First-principles data

## wurtzite aluminum nitride, neutral native Al interstitial, simulation box of 48 atoms
DFT (PBE) results
largest displacement of a host atom: 0.902 Å